DFT results

When a single adatom of Sb on a one-layer-thick WS2 sheet is calculated with r2SCAN+rVV10, the d_min(adatom–S) at the saddle point of the lowest-energy hopping path is 3.58 Å, the elevation above the unadsorbed surface's outermost atom at the activated state of the easiest hop is 3.23 Å, the Bader partial charge at the lowest-barrier hop's transition state is 0.06 e and the unsigned Hirshfeld spin moment of the adatom in the transition state for the easiest hop is 2.76 μ_B.

We ran r2SCAN+rVV10 on a single N adatom on monolayer 1T-ZrS2 (remark: the adatom is metastable, as it's lower once it enters or rearranges the surface) and found that its closest S separation at the energetically most favourable adsorption site is 1.64 Å, its height above the topmost atom of the clean surface at the most stable adsorption site is 0.86 Å, its Bader charge at the lowest-energy site is -1.00 e and its abs(ms) of the adatom from Hirshfeld partitioning, lowest-energy adsorption site is 0.56 μ_B.